DFT results

Compound, Space group, System, Functional, Remark, Result
orthorhombic Rh₂B, Pnnm, "(001)-oriented surface, 7.9 Å film", r2SCAN meta-GGA, -, mean density of states in a window of roughly ±0.2 eV centred on EF 0.925 states/eV per atom
tetragonal ThCuPO, P4/nmm, "(100)-oriented surface, 5.8 Å film", r2SCAN meta-GGA, -, mean density of states in a window of roughly ±0.2 eV centred on EF 0.203 states/eV per atom
PtNi₂, -, "(001) thin film, about 11 Å thick", HSE06 hybrid DFT, "doubtful: the cells may be in different spin or electronic states, so their differences needn't come from the stated change", mean density of states in a window of roughly ±0.2 eV centred on EF 0.281 states/eV per atom; DOS spin polarization near EF -34.44 %; maximum spin magnetic moment on a single atom 1.208 μB
orthorhombic CaZnAl, Imm2, "(100)-oriented surface, 4.5 Å film", HSE06 hybrid DFT, doubtful, mean density of states in a window of roughly ±0.2 eV centred on EF 0.425 states/eV per atom
tetragonal Pt₃Cu₂, P4/m, "(110)-oriented surface, 17.2 Å film", r2SCAN meta-GGA, -, mean density of states in a window of roughly ±0.2 eV centred on EF 0.875 states/eV per atom
orthorhombic ErZn₂, Imma, -, r2SCAN meta-GGA, -, mean density of states in a window of roughly ±0.2 eV centred on EF 1.326 states/eV per atom; DOS spin polarization near EF -60.91 %; maximum spin magnetic moment on a single atom 2.784 μB
TiSe, -, "(11-20) film, about 8 Å thick", r2SCAN meta-GGA, -, mean density of states in a window of roughly ±0.2 eV centred on EF 0.752 states/eV per atom
tetragonal Y₃ScAg₂, P4/mmm, "(101)-oriented surface, 17.0 Å film", r2SCAN meta-GGA, -, mean density of states in a window of roughly ±0.2 eV centred on EF 1.004 states/eV per atom